ordered In₀.₅Al₀.₅P [P4̄m2, No. 115], Re_In | DD-RSH-CAM | d_min(Re–P), q = -1: 2.31 angstrom | displacement of Re from the lattice site in charge state -1: 0.02 angstrom